compound & symmetry & method & remark & result \\
\hline
Cd₃SeTe₄Zn₂ & R3m & DFT (PBEsol) & - & incompressibility 46 GPa \\
CsLi2SeCl & I4mm & DFT (PBEsol) & without LO-TO splitting & highest Γ-point phonon frequency 408 cm-1 \\